Calculated properties

Q: What does HSE06 ΔSCF give for an O atom (bonded to 2 Si at 1.61 to 1.62 Å with an angle of 136°; 2.2 Å from the defect's centre; 2.2 Å into the amorphous SiO2 from the interface at the C face (000-1) of 4H-SiC) at an O vacancy (charge 0; 3.4 Å into the amorphous SiO2 from the interface at the C face (000-1) of 4H-SiC) in a stack of nitrided SiO2 on the polar faces of 4H-SiC (remark: atoms' shifts narrowly missed their lab check; one small model of the interface)?
A: The core-level shift (CLS) of O 1s from its mean binding energy inside the pristine (defect-free) amorphous SiO2 is -0.35 eV.

Q: What does r2SCAN molecular dynamics give for one impact of a neutral 15 eV Ar atom on monolayer of WSe2 (incident along the normal, aimed at a point 0.1 Å from the highest atom, which is Se, on a line that passes 0.10 Å from Se at the top and 1.81 Å from W 1.7 Å below the top, slab at 0 K) (remark: one trajectory, not a mean)?
A: The final kinetic energy of the remaining atoms after 693 fs is 3.69 eV, the ΔE_pot(t_end = 693 fs) is 6.91 eV and the energy transferred to the surrounding solid, modelled by damping, over the full 693 fs trajectory is 1.96 eV.